First-principles data

Ti2AlN (P63/mmc), Rh migration by the vacancy mechanism, on Al's site, paired with a vacancy of Al
functional: r²SCAN
remark: this method missed its lab check
E<sub>a</sub> for diffusion at constant c<sub>v</sub>: 0.86 eV

Pd on W's site in amorphous W4N, mean over sites
functional: PBEsol on r2SCAN geometries
remark: not checked against measurements; a learned potential made the glass; only 2 sites gave a value; sites were chosen for an easy hop of the host's atom
binding energy with an adjacent tungsten vacancy, positive when binding is favorable: 0.15 eV
difference in vacancy-mediated diffusion activation energy from W self-diffusion, taken as barrier difference less vacancy binding energy: -0.36 eV

amorphous In-Zn oxide (In:Zn = 2:1), Zn atom (bonded to 4 O at 1.89 to 2.04 Å), defect-free, quenched sample 5
functional: LAK on r2SCAN geometries
remark: such values missed their lab check; a learned potential made the glass
zinc-67 quadrupolar coupling C_Q: 44.6 MHz

amorphous indium-zinc oxide (1:1 In:Zn), O atom (neighbours Zn at 2.10 Å (which has 4 O), In at 2.19 Å (5 O), Zn at 2.21 Å (5 O), In at 2.30 Å (6 O); 2.35 Å from the defect) at an O vacancy (charge +2; the missing O was bonded to 2 In and 2 Zn; nearest metals Zn at 2.1 Å, In at 2.3 Å, Zn at 2.5 Å, In at 3.0 Å and In at 3.6 Å), 1 eV broadening, energy scale calibrated to ZnO's measured peak
functional: r2SCAN with half a core hole
remark: such values missed their lab check; a learned potential made the glass; includes a lasting rearrangement of the glass
oxygen K-edge XAS onset (0.25 Mb cross-section threshold): 530.85 eV
O K-edge XAS intensity-weighted average energy (IWAE, 528–548 eV): 537.84 eV
photon energy of the 1st of 2 absorption maxima at the oxygen K edge: 533.0 eV
photon energy of O K-edge absorption peak 2 of 2: 539.1 eV

amorphous Ga<sub>2</sub>O<sub>3</sub>, O atom (bonded to 2 Ga at 1.83 to 1.89 Å), defect-free, quenched sample 5
functional: r2SCAN with semicore states
remark: such values missed their lab check; a learned potential made the glass; the sign means little, as η is near 1
¹⁷O quadrupole coupling C_Q (eQV_zz/h): -4.85 MHz

pristine copper (111) surface, one impact of a neutral 50 eV Ar atom, incident at 75° from the normal, on a line that passes 1.68 Å from Cu at the top and 0.98 Å from Cu at the top, slab at 0 K, at the moment of the greatest force on the projectile
functional: RPBE on r2SCAN geometries
remark: not checked against measurements; one trajectory, not a mean
PE vs. resting slab + distant projectile: 5.14 eV

H_i in a-In-Ga-Zn-O (In:Ga:Zn = 5:1:3), 168-atom sample no. 4
functional: r2SCAN + transition-state theory
remark: a learned potential made the glass; not checked against measurements
proton/deuteron diffusivity ratio (100 °C): 2.0
proton/deuteron diffusivity ratio (200 °C): 1.7
proton/deuteron diffusivity ratio (300 °C): 1.6
proton/deuteron diffusivity ratio (400 °C): 1.5

V_O defect in amorphous Al-Sn-Zn oxide, Al/Sn/Zn = 1/2/4, mean over sites
functional: DD-PBE0
remark: a learned potential made the glass; not checked against measurements
lowest single-hop vacancy migration barrier, charge +2: 0.68 eV

zincblende indium phosphide (F-43m), O atom occupying a P lattice site neighboring an In-site vacancy, charge -1, spin 1/2, about Cs symmetry, nucleus: P with 4 In at 2.56 to 2.58 Å, 4.06 Å from the atom with the most spin, mean of 2 alike
functional: PBEsol on HSE06 geometries
remark: the isotropic part lacks core polarization; in a test radical the isotropic part was over 25% off the all-electron value
isotropic hfcc a(³¹P): 28.9 MHz
dipolar ³¹P hyperfine coupling T (A∥ = A<sub>iso</sub> + 2T): 17.2 MHz

β-Si<sub>3</sub>N<sub>4</sub>(0001) with OH and NH coverages of 6.0 and 6.0 nm⁻², band of the antisymmetric C-H stretch of CH3 bonded to N (the lower in wavenumber of 2 such; 9 modes per cell) at the reacting site after the step O-H* + Hf(NMe2)4 → O-Hf(NMe2)3* + HNMe2, 1.5 nm² cell
functional: PBEsol
remark: not checked against measurements; the product may have lower forms; rough, from few k-points
absolute IR intensity A per cell (E ∥ surface, both directions summed): 200 km/mol

tetragonal (P42/nmc) ZrO2 with La on 6.25% of the cation sites and compensating vacancies on 1.56% of the O sites, clamped to the polar phase's (001) plane at -1% biaxial strain, in its own lowest orientation, one quasi-random Zr30La2O63 cell
functional: LDA
remark: not checked against measurements
theoretical E<sub>gap</sub> (counting any defect levels): 3.90 eV

Pd at the coincidence interface of Rh(111) with β-Si3N4(0001), one solute atom per 1.56 nm², matched at 25:3 surface cells, rotated by 30°, Si3N4 strained by 2% and 2%
functional: RPBE
remark: not checked against measurements; an idealized interface, with no sites tried inside the Si3N4
ΔE<sub>seg</sub> for the most stable segregation site, bulk Rh substitutional reference (negative = attractive): -0.47 eV

amorphous In-Ga oxide (In:Ga = 1:5), O atom (bonded to 3 Ga at 1.86 to 1.94 Å) (the lower in coupling of 2 such), defect-free, quenched sample 7
functional: r2SCAN with semicore states
remark: such values missed their lab check; a learned potential made the glass
¹⁷O quadrupole coupling C_Q (eQV_zz/h): 5.17 MHz

reaction Hf(cyclo[CCHCHCHCH])CpCl2* → HfCpCl2* + cyclo[CCHCHCHCH]* on Si-terminated HfSi(210) (axes b < c < a)
functional: optB88-vdW//rev-vdW-DF2
remark: this method puts whole depositions too far uphill; an adsorbate's ring lies on the surface, and has nearly left its metal
energy change of the surface reaction, each species adsorbed on its own: -0.76 eV

amorphous indium-gallium oxide (1:2 In:Ga), O atom (bonded to 4 Ga; 3.45 Å from the defect) at interstitial H (charge +1; as a hydroxyl; nearest metals Ga at 2.5 Å, In at 2.6 Å, Ga at 2.6 Å, In at 2.7 Å and In at 2.9 Å)
functional: r²SCAN
remark: such values missed their lab check; a learned potential made the glass
¹⁷O quadrupole coupling C_Q (eQV_zz/h): -3.21 MHz
EFG asymmetry parameter η: 0.63

gas-phase protolysis Ir(CH2CHCHCH2)Cp + HCl → Ir(CH2CHCHCH2)Cl + CpH
functional: PBE0-D3(BJ)//ωB97X-D3(BJ)
remark: the same calculation in ωB97M-V missed its lab check on activation energies; the saddle lies below the separated products
H(TS) − H(separated reactants) at 298 K on the singlet (S = 0) surface: 100.5 kJ mol⁻¹